First-principles data

Q: What does r2SCAN+rVV10 give for Cu2PF [P-1]?
A: The net spin moment is 0.00 μB per atom.

Task: estimate the r2SCAN+rVV10 result for chromium tin telluride (Cr2SnTe5) [No. 11].
Answer: formation enthalpy -0.29 eV per atom

As measured, BiFeO3 (perovskite) has a saturation moment per atom of 0.01 μB (in a saturating field, 5 K, weak ferromagnetism of canted antiferromagnet, epitaxial film, SQUID magnetometry).
Q: What does r2SCAN+rVV10 give for rhombohedral BiFeO3 [R3c]?
A: The net spin moment is 0.00 μB per atom.

Task: estimate the r2SCAN result for aluminum tantalum nitride (AlTa3N6) [No. 115].
Answer: net spin moment 0.00 μB per atom